Calculated properties

compound; theory; remark; energy barrier for the surface reaction from the adsorbed initial state [eV]
CH3C(O)2CHC(CH2)O* → CH3C(O)2CC(CH2)O* + H* on Rh(211); r2SCAN+rVV10//rev-vdW-DF2; "the same calculation in rev-vdW-DF2 missed its lab check; the slab's lower magnetic state isn't used"; 0.86